| compound | case | theory | result |
|---|---|---|---|
| second transition structure along the aqueous reaction pathway for F⁻-mediated Si–O scission in SiO2 modeled as a Si(OH)3-OSi(OH)3 cluster | 2 further explicit waters, etchant at 1 mol/L, associative path; at this point: Si-O breaks | B3LYP-D4/C-PCM | length of the Si–O bond to the leaving group 2.411 angstrom; magnitude of the imaginary frequency ν‡ 84 cm⁻¹ |
| first transition structure for hydrolytic Si–O bond scission aided by H3PO4 in Si(OH)2F-OSi(OH)3 (a molecular model of SiO2) in aqueous medium | 3 further explicit waters, etchant at 1 mol/L, associative path; at this point: Si-O forms | B3LYP-D4/C-PCM | length of the Si–O bond to the leaving group 1.624 angstrom; magnitude of the imaginary frequency ν‡ 160 cm⁻¹; r(Si–O, forming) 2.316 angstrom; attack angle relative to the bond to the leaving group 81 degrees |
| the third intermediate in the aqueous cleavage of the Si-O bond of Si(CH3)(OH)2-OH (a cluster model of a low-k organosilicate) by HF | 3 further explicit waters, etchant at 1 mol/L, associative path; at this point: adduct | B3LYP-D4/C-PCM | length of the Si–O bond to the leaving group 2.041 angstrom; new-bond length d(Si–F) 1.694 angstrom; bond angle between the newly attached and departing groups 175 degrees |
| the third intermediate in the aqueous cleavage of the Si-O bond of Si(OSiH3)2F-OSiH3 (a cluster model of SiO2) by water (helped by H3PO4) | 3 further explicit waters, etchant at 1 mol/L, associative path; at this point: adduct | B3LYP-D4/C-PCM | length of the Si–O bond to the leaving group 1.920 angstrom |
| the first intermediate in the aqueous cleavage of the Si-O bond of SiH3-OSiH3 (a cluster model of hydrogen silsesquioxane) by HF with H3O⁺ | 3 further explicit waters, etchant at 1 mol/L, its parts already together, associative path; at this point: adduct | B3LYP-D4/C-PCM | length of the Si–O bond to the leaving group 1.831 angstrom; new-bond length d(Si–F) 1.893 angstrom; bond angle between the newly attached and departing groups 179 degrees |
| the second transition state in the aqueous cleavage of the Si-O bond of Si(OH)3-OSi(OH)F2 (a cluster model of SiO2) by F⁻ | 3 further explicit waters, etchant at 1 mol/L, associative path; at this point: Si-O breaks | B3LYP-D4/C-PCM | length of the Si–O bond to the leaving group 2.309 angstrom; magnitude of the imaginary frequency ν‡ 128 cm⁻¹ |
| the second transition state in the aqueous cleavage of the Si-O bond of Si-OH at a corner of the cube Si8O12, whose other corners bear H (a cluster model of SiO2) by HF with H3O⁺ | 3 further explicit waters, etchant at 1 mol/L, its parts already together, associative path; at this point: H transfer | B3LYP-D4/C-PCM | length of the Si–O bond to the leaving group 1.754 angstrom; magnitude of the imaginary frequency ν‡ 416 cm⁻¹ |
| first transition state in the aqueous cleavage of the Si-O bond of Si(OPO(OH)2)(OSiH3)2-OSiH3 (a cluster model of SiO2) by water | 3 further explicit waters, in pure water, associative path; at this point: Si-O forms | B3LYP-D4/C-PCM | length of the Si–O bond to the leaving group 1.702 angstrom; magnitude of the imaginary frequency ν‡ 65 cm⁻¹; r(Si–O, forming) 2.144 angstrom; attack angle relative to the bond to the leaving group 180 degrees |
| intermediate in the aqueous cleavage of the Si-O bond of Si(OSiH3)(CH3)2-OSiH3 (a cluster model of a low-k organosilicate) by OH⁻ | 3 further explicit waters, etchant at 1 mol/L, associative path; at this point: adduct | B3LYP-D4/C-PCM | length of the Si–O bond to the leaving group 1.833 angstrom |
| aqueous Si(OSiH3)2(CH3)-OSiH3 | before any attack on the bond shown by the dash | B3LYP-D4/C-PCM | length of the Si–O bond to the leaving group 1.637 angstrom |
| intermediate in the aqueous cleavage of the Si-O bond of Si(OH)-O at a corner of the cube Si8O12, whose other corners bear H (a cluster model of SiO2) by water | 3 further explicit waters, in pure water, associative path; at this point: adduct | B3LYP-D4/C-PCM | length of the Si–O bond to the leaving group 1.655 angstrom |
| the second transition state in the aqueous cleavage of the Si-O bond of SiF3-OSi(OH)F2 (a cluster model of SiO2) by F⁻ | 3 further explicit waters, etchant at 1 mol/L, associative path; at this point: Si-F forms and H transfer | B3LYP-D4/C-PCM | length of the Si–O bond to the leaving group 1.722 angstrom; magnitude of the imaginary frequency ν‡ 164 cm⁻¹; r(Si–F, forming) 2.183 angstrom; attack angle relative to the bond to the leaving group 85 degrees |